Calculated properties

| Formula | Method | Remark | Result |
|---|---|---|---|
| 51ZrO2–28BaO–21TiO2 glass (mol%) | r2SCAN+rVV10 | a learned potential made the glass | ⟨Z*⟩ of Ba 2.82 e; ⟨Z*⟩ of O -2.46 e; ⟨Z*⟩ of Ti 4.34 e; ⟨Z*⟩ of Zr 4.96 e |
| an amorphous solid of 55.4% SiO2, 44.6% CaO by moles | r2SCAN+rVV10 | a learned potential made the glass | ⟨Z*⟩ of Ca 2.36 e; ⟨Z*⟩ of O -1.77 e; ⟨Z*⟩ of Si 3.06 e |
| 44.3Al2O3–19.7Y2O3–36.1SiO2 glass (mol%) | r2SCAN+rVV10 | a learned potential made the glass | ⟨Z*⟩ of Al 2.73 e; ⟨Z*⟩ of O -1.88 e; ⟨Z*⟩ of Si 3.16 e; ⟨Z*⟩ of Y 3.61 e |
| 66.7La2O3–13.5Al2O3–10.8ZrO2–9HfO2 glass (mol%) | r2SCAN+rVV10 | a learned potential made the glass | ⟨Z*⟩ of Al 2.64 e; ⟨Z*⟩ of Hf 4.83 e; ⟨Z*⟩ of La 4.08 e; ⟨Z*⟩ of O -2.54 e; ⟨Z*⟩ of Zr 4.88 e |
| amorphous Al49Si33B18 oxynitride with 39% N | r2SCAN+rVV10 | a learned potential made the glass | ⟨Z*⟩ of Al 2.80 e; ⟨Z*⟩ of B 2.02 e; ⟨Z*⟩ of N -2.18 e; ⟨Z*⟩ of O -1.90 e; ⟨Z*⟩ of Si 3.22 e |
| 43.8ZrO2–26HfO2–26TiO2–4.2Ta2O5 glass (mol%) | r2SCAN+rVV10 | a learned potential made the glass | ⟨Z*⟩ of Hf 5.15 e; ⟨Z*⟩ of O -2.54 e; ⟨Z*⟩ of Ta 5.92 e; ⟨Z*⟩ of Ti 4.84 e; ⟨Z*⟩ of Zr 5.26 e |
| Hf0.56La0.44O1.208N0.381 glass | r2SCAN+rVV10 | a learned potential made the glass | ⟨Z*⟩ of Hf 4.62 e; ⟨Z*⟩ of La 4.21 e; ⟨Z*⟩ of N -3.20 e; ⟨Z*⟩ of O -2.66 e |
| 34.2In2O3–38.9SnO2–16.1ZnO–10.7GeO2 glass (mol%) | r2SCAN+rVV10 | a learned potential made the glass | ⟨Z*⟩ of Ge 3.50 e; ⟨Z*⟩ of In 3.30 e; ⟨Z*⟩ of O -2.09 e; ⟨Z*⟩ of Sn 4.02 e; ⟨Z*⟩ of Zn 2.20 e |